Simulation summary

HfCo2Ni2Ga3 (P-4m2) was studied in MACE-MPA-0 (machine-learned potential) (remark: doubtful: it relaxed to a cell whose proportions differ from the given one's by over 8%), where its energy of mixing from HfCo4Ga3 and HfNi4Ga3 in the P4/mmm structure equals 13.76 meV/atom.
The (100) face of Mg2ScZn (No. 139) (4.5 Å thick) was studied in DFT (PBEsol), where its work function equals 3.7 eV.
Within rev-vdW-DF2, CuSnS3 (P21/m) is found to have a formation energy of -0.3 eV per atom.
TiNb3CN3 (No. 160) was studied in r2SCAN+SOC (remark: doubtful: it includes the strain energy of another functional's geometry), where its formation energy equals -1.2 eV per atom.
Within DFT (PBEsol), the (0001) face of Co3Pd (No. 194) (8.2 Å thick) is found to have a density of states within about 0.2 eV of the Fermi level of 0.743 states/eV per atom and a largest spin moment on one atom of 1.844 μB.
Within HSE06 hybrid DFT, the (100) surface of CsGeTaS5 (P-1) (13.2 Å film) is found to have an ionization potential of 5.9 eV.
Within HSE06 hybrid DFT, substitutional Al on the In site (Al_In) in Y6PtIn2 (No. 189) (substituted fraction x = 1/6) is found to have a substitution energy of 0.5 eV.
Sr2RuFeO6 (No. 12) was studied in r2SCAN meta-GGA, where its calculated gap between filled and empty levels equals 0.189 eV.